Compound  Symmetry  Functional  Result
HfMo3C2N2  P3m1  RPA@r2SCAN  ΔH_f -0.35 eV per atom
MgZrIn6  P4/mmm  PBEsol  ΔH_f -0.14 eV per atom
Ni1 Pd1 Sc2  P4/mmm  PBEsol  mean magnitude of the group velocity on the Fermi surface 5.702 10⁵ m/s
Mg5 O6 Zn1  P-6m2  rigid-ion Morse (force field)  cell volume per atom 11.2 Å³ per atom